First-principles data

[r2SCAN+U] Rb2MnV2O6Cl2 in Iba2: Mn quadrupolar coupling constant CQ (absolute value) = 66.8 MHz, maximum manganese nuclear quadrupole resonance (NQR) frequency = 19.5 MHz, V-site Vzz = -3.93 ×10²¹ V/m², V-site field-gradient asymmetry parameter = 0.95, V quadrupolar coupling constant CQ (absolute value) = 4.94 MHz, maximum vanadium nuclear quadrupole resonance (NQR) frequency = 0.956 MHz
[DFT-r2SCAN] CaInNbO5 in C2/c: In quadrupolar coupling constant CQ (absolute value) = 151 MHz, maximum indium nuclear quadrupole resonance (NQR) frequency = 24.6 MHz, Nb-site Vzz = 6.18 ×10²¹ V/m², Nb-site field-gradient asymmetry parameter = 0.93, Nb quadrupolar coupling constant CQ (absolute value) = 47.8 MHz, maximum niobium nuclear quadrupole resonance (NQR) frequency = 7.38 MHz
[r2SCAN+U] NiMn(PO4)2 in P21/m: hole effective mass along the b axis = 3.6 m0, mh* along [101] = 6.1 m0, hole eff. mass (24° from a) = 32 m0
[DFT-r2SCAN] phase Egg (AlSiO3(OH)): energy separation between the two highest valence bands = 0.06 eV